Computed values

reduced-density amorphous InGaZnO₄ (ρ = 5.24 g cm⁻³), H atom (neighbours Ga at 1.57 Å (which has 3 O), Zn at 1.87 Å (2 O); nearest O at 2.83 and 2.83 Å; H at 2.24 Å) at an O vacancy holding two H (charge 0; as two H on metals; the missing O was bonded to 2 Ga and 1 Zn; nearest metals Zn at 1.7 Å, Ga at 2.0 Å, Ga at 2.7 Å, Zn at 2.8 Å and Zn at 3.5 Å)
functional: HSE06 on r2SCAN geometries
remark: such values missed their lab check, which had only other elements; a learned potential made the glass; includes a lasting rearrangement of the glass
C_Q(²H): 0.078 MHz
asymmetry ηQ of the quadrupole coupling tensor: 0.25